DFT results

| crystal | space group | system | method | calculated E_g (direct) [eV] |
|---|---|---|---|---|
| HgZn3Te4 | Cm | (010) surface, 4.4 Å film | PBEsol+D3(BJ) | 2.325 |